PBEsol run on Ca₄TeSeF₄ (space group Cmmm, no. 65) (remark: doubtful: it relaxed to a cell whose proportions differ from the given one's by over 8%) finished: incompressibility = 62 GPa
BEEF-vdW run on BiGaO₂S (space group P4mm, no. 99) finished: incompressibility = 90 GPa
PBEsol run on Hg₅S₂Se₂Te (space group Imm2, no. 44) finished: incompressibility = 52 GPa
PET-OMat-S (machine-learned potential) run on KCoS₂ (space group R3m, no. 160) finished: incompressibility = 62 GPa
MACE-MPA-0 (machine-learned potential) run on RhCu₂In (space group I-4m2, no. 119) finished: incompressibility = 127 GPa
PBEsol run on Cr₄Te₅Se₃ (space group R3, no. 146) finished: incompressibility = 74 GPa
PBEsol run on Cs₃Ag₂Br (space group P4/mmm, no. 123) finished: incompressibility = 11 GPa
PET-OMat-S (machine-learned potential) run on ZrTiSi (space group P4/nmm, no. 129) finished: incompressibility = 123 GPa
r2SCAN run on SrPtP₂ (space group P2/m, no. 10) finished: incompressibility = 79 GPa
PBEsol run on Y₂PtAu (space group P4/mmm, no. 123) finished: incompressibility = 108 GPa
PET-OMAD-S (machine-learned potential) run on W₃Ru₅ (space group P-6m2, no. 187) finished: incompressibility = 330 GPa
HSE06 run on ScAgAlSn (space group Pmmm, no. 47) finished: incompressibility = 83 GPa
MACE-MPA-0 (machine-learned potential) run on LiLu2AuO2Te2 (space group P-4m2) finished: incompressibility = 60 GPa
HSE12 run on Mg2ZnS2Se (space group Cmc21) finished: incompressibility = 61 GPa
HSE06 run on Ru₂PtAl₃ (space group Cmmm, no. 65) finished: incompressibility = 224 GPa
PBEsol run on Ba₃SrAg₄P₂As₂ (space group Cm, no. 8) finished: incompressibility = 56 GPa